{"compound": "Ag1 Au1 Se1 (001) surface", "space_group": "C2/m, monoclinic", "method": "r2SCAN", "surface energy [J/m²]": 0.34}
{"compound": "Al1 Co2 Ge1 (331) surface", "space_group": "Fm-3m, cubic", "method": "r2SCAN", "surface energy [J/m²]": 1.82}
{"compound": "Sc1 Se3 (10-2) surface", "space_group": "P2_1/m, monoclinic", "method": "r²SCAN+rVV10", "surface energy [J/m²]": 0.27}
{"compound": "Ca1 Ge2 Ni1 (131) surface", "space_group": "Cmcm, orthorhombic", "system": "NM calculation", "method": "PBEsol", "surface energy [J/m²]": 1.02}
{"compound": "zinc chromite (311) surface", "space_group": "Fd-3m, cubic", "method": "r2SCAN", "surface energy [J/m²]": 1.98}
{"compound": "RbMgCl3", "space_group": "P63/mmc", "system": "(10-10) surface", "method": "r²SCAN+rVV10", "surface energy [J/m²]": 0.31}
{"compound": "Be1 Co1 Ta4 (201) surface", "space_group": "P4/mcc, tetragonal", "system": "NM calculation", "method": "r2SCAN", "surface energy [J/m²]": 3.02}
{"compound": "Ge7 Y3 (010) surface", "space_group": "Cmmm, orthorhombic", "method": "r2SCAN", "surface energy [J/m²]": 0.80}